Computed values

With r²SCAN, we obtain for substitutional rhodium on the platinum site (Rh(Pt)) (site 3 of 3) in a sheet of VPt3S2Se6 (16.7% Rh-doped) a total spin moment ms of the cell of 1 μ_B and a largest atomic spin magnetic moment of 1.167 μ_B.

With r2SCAN+rVV10, we obtain for substitutional manganese on the zinc site (Mn(Zn)) (site 1 of 2) in MgCd3Zn2O6 in Cm, #8 (1/4 substitution) a total spin moment ms of the cell of 4.958 μ_B and a largest atomic spin magnetic moment of 4.061 μ_B.